| compound | space group | system | theory | remark | result |
|---|---|---|---|---|---|
| TiSn2 | #140 | - | hybrid DFT (HSE06) | - | density of states within about 0.4 eV of the Fermi level 0.413 states/eV per atom; highest zone-centre vibration of the computed cell 294.6 cm⁻¹ |
| La6Zn4AlGa | I4/mmm | - | rev-vdW-DF2 | - | density of states within about 0.4 eV of the Fermi level 0.937 states/eV per atom |
| Pt3Se8 | R-3 | - | GFN1-xTB (tight binding) | - | density of states within about 0.4 eV of the Fermi level 0.413 states/eV per atom |
| ScZrNiZn | #99 | - | optB86b-vdW | - | density of states within about 0.4 eV of the Fermi level 0.894 states/eV per atom |
| CuAg2Ni3O6 | #12 | - | DFT-PBEsol | - | density of states within about 0.4 eV of the Fermi level 0.471 states/eV per atom; spin polarisation near the Fermi level 39.63 %; highest zone-centre vibration of the computed cell 533.7 cm⁻¹; largest spin moment on one atom 0.874 μB |
| Co5Al3 | #229 | - | DFT (r2SCAN) | - | density of states within about 0.4 eV of the Fermi level 0.358 states/eV per atom; spin polarisation near the Fermi level 8.41 %; largest spin moment on one atom 2.196 μB |
| Pd4Al3 | #71 | - | AM05 | - | density of states within about 0.4 eV of the Fermi level 0.378 states/eV per atom |
| Rh3Pd3Zn3In2Ga | #35 | - | DFT (LDA) | - | density of states within about 0.4 eV of the Fermi level 0.366 states/eV per atom |
| Ti6ReMoNi4 | #139 | - | DFT (r2SCAN) | - | density of states within about 0.4 eV of the Fermi level 0.973 states/eV per atom; highest zone-centre vibration of the computed cell 308.0 cm⁻¹ |
| ScCuAu3Sn | #160 | - | DFT-PBEsol | - | density of states within about 0.4 eV of the Fermi level 0.583 states/eV per atom; highest zone-centre vibration of the computed cell 257.5 cm⁻¹ |
| Ge-IV | - | - | DFT (LDA) | - | density of states within about 0.4 eV of the Fermi level 0.231 states/eV per atom; highest zone-centre vibration of the computed cell 257.6 cm⁻¹ |
| Fe4Al3GaGe4 | #107 | - | DFT-PBEsol | - | density of states within about 0.4 eV of the Fermi level 0.645 states/eV per atom |
| L11 PdAg | - | - | DFT-PBEsol | - | density of states within about 0.4 eV of the Fermi level 0.952 states/eV per atom; highest zone-centre vibration of the computed cell 190.2 cm⁻¹ |
| Zr3Hf2NbN6 | #156 | fixed Zr3Ti2NbN6 cell | vdW-DF3-opt1 | - | density of states within about 0.4 eV of the Fermi level 0.322 states/eV per atom |
| Ir2AsPO8 | #44 | - | rMS-RPBEl | - | density of states within about 0.4 eV of the Fermi level 0.319 states/eV per atom; spin polarisation near the Fermi level -5.99 %; largest spin moment on one atom 0.084 μB |
| TaNb5N6 | #187 | - | DFT-PBEsol | - | density of states within about 0.4 eV of the Fermi level 0.216 states/eV per atom; shear modulus (Hill average) 217.3 GPa; Young's modulus (Hill average) 539.1 GPa; elastic constant C11 634.9 GPa; elastic constant C12 222.8 GPa; elastic constant C13 181.2 GPa |
| HfTaGe | I4/mmm | - | optB88-vdW | - | density of states within about 0.4 eV of the Fermi level 0.479 states/eV per atom |
| Cu2Al3 | #164 | - | HISS | - | density of states within about 0.4 eV of the Fermi level 0.189 states/eV per atom; highest zone-centre vibration of the computed cell 361.2 cm⁻¹ |
| ScBN2 | P2/m | - | DFT (r2SCAN) | - | density of states within about 0.4 eV of the Fermi level 0.109 states/eV per atom |
| La6Zn4AlSn | #139 | - | HISS | - | density of states within about 0.4 eV of the Fermi level 0.660 states/eV per atom |
| TaNbWMo | #139 | - | OFR2 | - | density of states within about 0.4 eV of the Fermi level 0.723 states/eV per atom; energy of mixing from Ta2WMo and Nb2WMo in the P4/mmm structure -0.755 meV/atom |
| PtPd2Ga | Fmmm | - | DFT (LDA) | - | density of states within about 0.4 eV of the Fermi level 0.596 states/eV per atom |
| ScZrRu2 | #139 | - | hybrid DFT (HSE06) | - | density of states within about 0.4 eV of the Fermi level 0.360 states/eV per atom |
| Ag4O3 | I41/amd | - | WC | - | density of states within about 0.4 eV of the Fermi level 0.427 states/eV per atom |
| Cr8Al3C | P422 | - | DFT-PBEsol | - | density of states within about 0.4 eV of the Fermi level 0.932 states/eV per atom; shear modulus (Hill average) 89.52 GPa; Young's modulus (Hill average) 233.5 GPa; elastic constant C11 298.6 GPa; elastic constant C12 195.8 GPa; elastic constant C13 123.7 GPa |
| Ir5Co | #123 | - | DFT (r2SCAN) | - | density of states within about 0.4 eV of the Fermi level 0.951 states/eV per atom; highest zone-centre vibration of the computed cell 246.2 cm⁻¹; largest spin moment on one atom 1.888 μB |
| Sn2Si2Ge3C | Cmm2 | - | hybrid DFT (HSE06) | - | density of states within about 0.4 eV of the Fermi level 0.078 states/eV per atom |
| Ti4S5Te3 | #156 | - | r²SCAN+D3(BJ) | - | density of states within about 0.4 eV of the Fermi level 0.468 states/eV per atom; shear modulus (Hill average) 19.82 GPa; Young's modulus (Hill average) 50.29 GPa; elastic constant C11 110.9 GPa; elastic constant C12 29.19 GPa; elastic constant C13 11.73 GPa |
| CoAl2Cu | P4/mmm | - | r²SCAN+rVV10 | - | density of states within about 0.4 eV of the Fermi level 0.286 states/eV per atom; spin polarisation near the Fermi level -4.11 %; largest spin moment on one atom 0.806 μB |
| FeTaSe3 | #11 | - | rVV10 | not the ground state | density of states within about 0.4 eV of the Fermi level 0.572 states/eV per atom; spin polarisation near the Fermi level 11.30 %; shear modulus (Hill average) 21.73 GPa; Young's modulus (Hill average) 55.49 GPa; highest zone-centre vibration of the computed cell 292.8 cm⁻¹; largest spin moment on one atom 1.654 μB |
| ZrGe2 | #11 | - | r²SCAN+SOC | - | density of states within about 0.4 eV of the Fermi level 0.279 states/eV per atom |
| SrCu3SO3 | #6 | - | DFT (r2SCAN) | - | density of states within about 0.4 eV of the Fermi level 0.283 states/eV per atom; highest zone-centre vibration of the computed cell 535.3 cm⁻¹ |